DFT results

Q: What does DFT-PBEsol give for KH2PO3Se (space group Cm) (+2.4% shear strain between [100] and [010])?
A: The me* is 0.43 m_e.

Q: What does TASK give for AuCs2H5 (space group I4mm) ((001) in-plane biaxial strain of -3%, no out-of-plane cell relaxation)?
A: The me* is 0.89 m_e.

Q: What does rVV10 give for C52H46O4 (space group P-1) (remark: doubtful: the cell isn't fully relaxed)?
A: The me* is 8.68 m_e.

Task: estimate the DFT-HSE06 result for ScNa2AsSe2S2 (space group P2/m) (in the Na2ScSbSe2S2 lattice) (remark: doubtful).
Answer: me* 0.27 m_e

Task: estimate the r²SCAN+D4 result for As2OS2 (space group C2/m).
Answer: me* 0.47 m_e

Task: estimate the r²SCAN+rVV10 result for C6Br4O6Ru2 (space group C2/m) (shear strain of +3.6% between the [100] and [010] directions) (remark: doubtful).
Answer: me* 3.14 m_e

Q: What does rev-vdW-DF2 give for ZnMgLi2F6 (space group P4/mmm)?
A: The me* is 0.61 m_e.

Task: estimate the DFT-PBEsol result for Ag2SrTe2 (space group I4/mmm).
Answer: me* 0.20 m_e

Task: estimate the DFT-r2SCAN result for LiTaS3 (space group Pnma) (+1% biaxial strain in the (010) plane).
Answer: me* 0.85 m_e

Task: estimate the BEEF-vdW result for LiBa2O6I (space group Fm-3m).
Answer: me* 0.60 m_e

Q: What does DFT (LDA) give for CuNCO (space group P21/m) (biaxial ε∥ = +0.75%, (001) plane) (remark: doubtful)?
A: The me* is 1.79 m_e.

Task: estimate the DFT-PBEsol result for gamma-TeO2 (shear strain of +2.25% between the [010] and [100] directions).
Answer: me* 0.59 m_e

Task: estimate the DFT-r2SCAN result for CuC2N3 (space group Pnma) (biaxial ε∥ = -1%, (001) plane) (remark: doubtful).
Answer: me* 0.68 m_e

Q: What does r²SCAN+D3(BJ) give for C7H11NO4 (space group P21) (remark: doubtful)?
A: The me* is 3.62 m_e.

Task: estimate the mBEEF result for HfSn2PtSe8 (space group P3m1).
Answer: me* 0.45 m_e

Task: estimate the r²SCAN+D3(BJ) result for LiAgBaSe2 (space group Cmme) (remark: doubtful).
Answer: me* 0.23 m_e

Task: estimate the DFT-PBEsol result for NaAlO2 (space group P63/mmc).
Answer: me* 0.35 m_e

Task: estimate the DFT-r2SCAN result for BiHfLaO6 (space group P312).
Answer: me* 0.61 m_e

Q: What does r²SCAN+D3(BJ) give for C4H12F4O2Se2Sn2 (space group P-1) ([100] axis strained uniaxially by -2.4%)?
A: The me* is 1.40 m_e.

Task: estimate the DFT (LDA) result for HfSn4S4Se6 (space group P3m1).
Answer: me* 0.37 m_e

Task: estimate the vdW-DF-C09 result for Ag2ZnSiTe4 (space group I-4).
Answer: me* 0.07 m_e

Q: What does DFT-PBEsol give for Zn2Ga3AlO8 (space group R-3m) (+5.4% shear strain between [1-100] and [0001])?
A: The me* is 0.26 m_e.

Task: estimate the WC result for WLiKO4 (space group I-4).
Answer: me* 0.94 m_e

Q: What does HISS give for C6H6IN (space group P21/m) (remark: doubtful)?
A: The me* is 2.49 m_e.